First-principles data

## GaY4Se3 in Cmmm
r²SCAN results
yttrium 4d occupation number per atom: 2.0
gallium 4s occupation number per atom: 1.2
occupied Ga 4s band center relative to the Fermi level: -6.17 eV
gallium 4p occupation number per atom: 2.6
occupied Ga 4p band center relative to the Fermi level: -1.29 eV
selenium 4p occupation number per atom: 4.6

## Ru2Mg4GeSi in P-6m2
r²SCAN results
minimum Ru–Ge interatomic distance: 2.43 Å
minimum Ru–Si interatomic distance: 2.43 Å
minimum Mg–Ru interatomic distance: 2.84 Å
shortest Mg–Mg bond length: 2.85 Å

## Li2UTi2Se6 in C2/m
HSE results
calculated band gap: 1.0 eV

## CuPt4Mo in C2/m
r²SCAN results
imaginary part of the interband dielectric function at 3 eV: 18
imaginary part of the interband dielectric function at 5 eV: 6.6